Simulation summary

Task: estimate the rev-vdW-DF2 result for an ordered monolayer of the amine C6H7N (R-NH2 → RNH2*, R = phenyl) on pristine Ru(10-10) (grafting density 4.36 molecules/nm², 2 per simulation cell) (remark: this kind of calculation missed its lab check; such changes were mostly too negative).
Answer: change in work function on coating -2.18 eV

Q: What does BEEF-vdW on rev-vdW-DF2 geometries give for an ordered monolayer of the amine C12H27N (R-NH2 → RNH2*, R = dodecyl) on pristine Rh(111) (grafting density 4.6 molecules/nm², 2 per simulation cell) (remark: this kind of calculation missed its lab check; such changes were mostly too negative)?
A: The change in work function on coating is -3.05 eV.

Q: What does BEEF-vdW on rev-vdW-DF2 geometries give for an ordered monolayer of the phosphonic acid C18H39O3P (R-PO(OH)2 → RPO3H* + ½ H2, R = octadecyl) on pristine Ni(111) (grafting density 4.81 molecules/nm², 1 per simulation cell) (remark: this kind of calculation missed its lab check; such changes were mostly too negative)?
A: The change in work function on coating is -1.20 eV.

Q: What does optB88-vdW on rev-vdW-DF2 geometries give for an ordered monolayer of the silanetriol C11H27NO3Si (O-H* + R-Si(OH)3 → O-Si(OH)2R* + H2O, R = 11-aminoundecyl) on α-Al₂O₃(0001) hydroxylated to 15.3 bridge-bonded OH per nm² (grafting density 5.11 molecules/nm², 1 per simulation cell) (remark: this kind of calculation missed its lab check; such changes were mostly too negative; the silanes aren't cross-linked)?
A: The change in work function on coating (the step in the vacuum level, with no band bending) is 0.75 eV.

Task: estimate the optB88-vdW on rev-vdW-DF2 geometries result for an ordered monolayer of the carboxylic acid C7H6O2 (R-COOH → RCOO* + ½ H2, R = phenyl) on bare WC(0001), ending in W (grafting density 4.55 molecules/nm², 2 per simulation cell) (remark: this kind of calculation missed its lab check; such changes were mostly too negative; noisy by about 0.05 eV).
Answer: change in work function on coating -1.82 eV

Q: What does optB88-vdW on rev-vdW-DF2 geometries give for an ordered monolayer of the alcohol C8H18O (R-OH → RO* + ½ H2, R = octyl) on bare TiN(100) (3.2 molecules per nm², 2 per cell) (remark: this kind of calculation missed its lab check; such changes were mostly too negative; noisy by about 0.05 eV)?
A: The change in work function on coating is 0.36 eV.

Q: What does r2SCAN+rVV10 on rev-vdW-DF2 geometries give for an ordered monolayer of the carboxylic acid C13H26O2 (R-COOH → RCOO* + H*, R = dodecyl, H* on a surface anion) on bare MgO(100) (3.79 molecules per nm², 1 per cell) (remark: this kind of calculation missed its lab check; such changes were mostly too negative)?
A: The change in work function on coating (the step in the vacuum level, with no band bending) is 0.94 eV.

Task: estimate the BEEF-vdW on rev-vdW-DF2 geometries result for an ordered monolayer of the carboxylic acid C12H24O2 (R-COOH → RCOO* + H*, R = undecyl, H* on a surface anion) on bare (10-10) surface of GaN (grafting density 4.06 molecules/nm², 2 per simulation cell) (remark: this kind of calculation missed its lab check; such changes were mostly too negative).
Answer: change in work function on coating (the step in the vacuum level, with no band bending) -0.71 eV